Calculated properties

compound & space group & method & reflectance (450 nm) [%] & reflectance (550 nm) [%] & reflectance (633 nm) [%] & reflectance (650 nm) [%] \\
\hline
Ca$_{2}$Pd$_{3}$CuAs$_{4}$ & P$\bar{4}$m2, #115 & DFT-r2SCAN & 27 & 48 & 62 & 64 \\